DFT results

At the HSE06 level, Ga4AlAsP4 in Imm2, no. 44 shows a calculated direct band gap of 2.168 eV.
At the LDA level, AuNCO in Cmcm, no. 63 (P = 8 GPa) (remark: doubtful) shows an effective mass of electrons of 0.20 m0.
According to PBEsol, the lithium osmium bismuth oxide LiOsBi2O6 in R3, no. 146 has a cell parameter a of 5.612 Å, a c of 13.82 Å, a crystallographic density D_x of 9.397 g/cm3 and a mean nearest-neighbour distance of 2.055 Å.
At the r2SCAN level, NiGe in P213 (-1% uniaxial strain along [111]) shows a cell parameter a of 4.666 Å, a crystallographic density D_x of 8.588 g/cm3, a mean nearest-neighbour distance of 2.427 Å, a shortest Ni–neighbor distance in the first coordination shell of 2.409 Å, a d_max from Ni to its first coordination shell of 2.898 Å and a mean transverse normal strain of 0.346 %.